Computed values

r²SCAN predicts that IrTi<sub>5</sub> in P4/mmm has a resistivity times mean free path, ρλ (along c) of 26.27 10⁻¹⁶ Ω m². GGA-PBEsol predicts that Al<sub>3</sub>PdHf<sub>2</sub> in R-3m (constrained to the Hf<sub>2</sub>NiAl<sub>3</sub> lattice) has a resistivity times mean free path, ρλ (along c) of 10.94 10⁻¹⁶ Ω m². GGA-PBEsol gives Ga<sub>2</sub>YGe<sub>2</sub> in I4/mmm a resistivity times mean free path, ρλ (along c) of 36.89 10⁻¹⁶ Ω m². r2SCAN+rVV10 predicts that Cu<sub>2</sub>NiPt in P4/mmm has a resistivity times mean free path, ρλ (along c) of 9.891 10⁻¹⁶ Ω m². GGA-PBEsol predicts that Ta<sub>2</sub>Si (ditantalum silicide) in P6<sub>3</sub>/mmc has a resistivity times mean free path, ρλ (along c) of 10.37 10⁻¹⁶ Ω m². r²SCAN predicts that Mo<sub>2</sub>NbC<sub>2</sub> in R-3m has a resistivity times mean free path, ρλ (along c) of 12.06 10⁻¹⁶ Ω m². GGA-PBEsol predicts that Ga<sub>2</sub>Pt<sub>2</sub>CaSr in P-3m1 has a resistivity times mean free path, ρλ (along c) of 44.35 10⁻¹⁶ Ω m². r²SCAN predicts that BaAuAlGe2 in I4mm has a resistivity times mean free path, ρλ (along c) of 24.30 10⁻¹⁶ Ω m². GGA-PBEsol predicts that TaMoN in P4/nmm has a resistivity times mean free path, ρλ (along c) of 22.93 10⁻¹⁶ Ω m². GGA-PBEsol gives W2CuCS2 in P3m1 a resistivity times mean free path, ρλ (along c) of 51.70 10⁻¹⁶ Ω m². r²SCAN predicts that Au5In in P-62m has a resistivity times mean free path, ρλ (along c) of 8.668 10⁻¹⁶ Ω m². r²SCAN predicts that ZnTi in P-6m2 has a resistivity times mean free path, ρλ (along c) of 54.57 10⁻¹⁶ Ω m². r²SCAN gives GaTa<sub>4</sub>Si in I422 a resistivity times mean free path, ρλ (along c) of 8.588 10⁻¹⁶ Ω m². r²SCAN gives ZnCuMo in P4mm (constrained to the MoIrZn lattice) a resistivity times mean free path, ρλ (along c) of 15.78 10⁻¹⁶ Ω m². GGA-PBEsol gives In<sub>5</sub>Ba in P6/mmm a resistivity times mean free path, ρλ (along c) of 26.83 10⁻¹⁶ Ω m². GGA-PBEsol gives MgGa2 in P-62m a resistivity times mean free path, ρλ (along c) of 6.731 10⁻¹⁶ Ω m². r²SCAN predicts that Rh<sub>2</sub>Sc<sub>3</sub> in P-3m1 has a resistivity times mean free path, ρλ (along c) of 9.998 10⁻¹⁶ Ω m². GGA-PBEsol gives AlZr<sub>2</sub> in I4/mcm a resistivity times mean free path, ρλ (along c) of 9.233 10⁻¹⁶ Ω m². r²SCAN predicts that InPd<sub>2</sub>Au in I4/mmm has a resistivity times mean free path, ρλ (along c) of 8.156 10⁻¹⁶ Ω m². r²SCAN predicts that RuNb<sub>2</sub> in I4/mmm (remark: doubtful) has a resistivity times mean free path, ρλ (along c) of 10.64 10⁻¹⁶ Ω m². GGA-PBEsol gives Au<sub>2</sub>AgSb<sub>2</sub>Sn in P-4m2 a resistivity times mean free path, ρλ (along c) of 14.28 10⁻¹⁶ Ω m². r²SCAN gives Cu<sub>4</sub>PtRh in P4/mmm a resistivity times mean free path, ρλ (along c) of 15.14 10⁻¹⁶ Ω m². r2SCAN+rVV10 gives GaPdO<sub>2</sub> in R-3m a resistivity times mean free path, ρλ (along c) of 330.7 10⁻¹⁶ Ω m². r²SCAN predicts that Au<sub>3</sub>V<sub>2</sub>Nb in P4/mmm (constrained to the NbV<sub>2</sub>Rh<sub>3</sub> lattice) has a resistivity times mean free path, ρλ (along c) of 15.85 10⁻¹⁶ Ω m².